Task: estimate the r2SCAN result for DyNaK₂F₆ (space group I4/m).
Answer: dNN(Dy–F) 2.16 Å, dNN(Na–F) 2.26 Å and dNN(K–F) 2.73 Å

Q: What does r2SCAN+U give for CrIn₂MgF₆ (space group I4/mmm)?
A: The number of electrons in occupied 2p states per F atom is 5.7 and the band center ε_2p − E_VBM of occupied F states is -5.98 eV.

Task: estimate the r2SCAN+rVV10 shifted to the HSE06 gap result for SnCaK₂Te₄ (space group I4̄2m).
Answer: refractive index perpendicular to the c axis at 589 nm 2.85 and refractive index along the c axis at 589 nm 3.03

Task: estimate the r2SCAN result for Cu4AuBi (space group F-43m).
Answer: reflectance at a wavelength of 450 nm 58 %, reflectance at a wavelength of 550 nm 63 %, reflectance at a wavelength of 633 nm 66 % and reflectance at a wavelength of 650 nm 66 %